Simulation summary

| crystal | symmetry | theory | K0 [GPa] |
|---|---|---|---|
| SrH2Cl4 | Fdd2 | r2SCAN | 17 |
| Ag2CdSnSe3S | Cm | r2SCAN | 51 |
| intermetallic MoAl4 | Cm | PBEsol | 118 |
| magnesium dimolybdate | Pa-3 | r2SCAN+U | 31 |